| Compound | Symmetry | Functional | Volume-specific absorption cross-section σ_abs/V of a small sphere in H₂O (400–700 nm) [μm²/μm³] | Volume-specific absorption cross-section σ_abs/V of a small sphere in H₂O (700–1350 nm) [μm²/μm³] |
|---|---|---|---|---|
| Ba2Mg7 | R-3m, no. 166 | DFT (r2SCAN) | 21 | 5.0 |
| Ag3Mg4Pt | P4/mmm, no. 123 | DFT (r2SCAN) | 18 | 2.3 |
| Sc5Sb4Te | Immm | r2SCAN+rVV10 | 12 | 5.7 |
| BaHg2Tl2 | P42/mnm | DFT (r2SCAN) | 14 | 4.2 |
| Hf3Pt4Si4 | Immm, no. 71 | DFT (r2SCAN) | 12 | 4.5 |
| B4HfTa5 | P4/m, no. 83 | DFT (r2SCAN) | 12 | 6.4 |
| CrVZr | Imma, no. 74 | DFT (r2SCAN) | 12 | 3.3 |
| Cr2MoV2 | R-3m, no. 166 | DFT (r2SCAN) | 8.8 | 3.9 |
| AuBi8Pd3 | R-3, no. 148 | r2SCAN+rVV10 | 12 | 3.2 |
| CuNi | P-6m2, no. 187 | DFT (r2SCAN) | 17 | 4.3 |
| Ca6IrAu | P-31c | DFT (r2SCAN) | 48 | 6.9 |
| GaSbZr | Fdd2, no. 43 | DFT (r2SCAN) | 11 | 4.6 |
| ordered Mg2.5Zn0.5Al | Cmcm, no. 63 | DFT (r2SCAN) | 4.7 | 1.1 |
| Ga4Ni4Y3 | I-43m, no. 217 | DFT (r2SCAN) | 16 | 5.2 |
| AcHMgTl | P4/nmm, no. 129 | DFT (r2SCAN) | 12 | 7.5 |
| NiRh3Ge4 | Pm | DFT (r2SCAN) | 12 | 3.8 |
| MgPtZn2 | Fm-3m | DFT (r2SCAN) | 30 | 1.3 |
| La2Pt3Si4Zn | P-4m2, no. 115 | DFT (r2SCAN) | 17 | 8.4 |
| ThSi2-type GdSi2 | - | DFT (r2SCAN) | 17 | 4.1 |
| In3Mg4 | P6_3/m, no. 176 | DFT (r2SCAN) | 4.2 | 1.0 |
| AgIn3Zr4 | I4/mmm, no. 139 | DFT (r2SCAN) | 16 | 6.9 |
| Ag3AuSr4 | Pmm2, no. 25 | DFT (r2SCAN) | 40 | 7.7 |
| AgAlZr | Pnma, no. 62 | DFT (r2SCAN) | 18 | 4.9 |
| LaMg5 | Cmmm, no. 65 | DFT (r2SCAN) | 16 | 4.0 |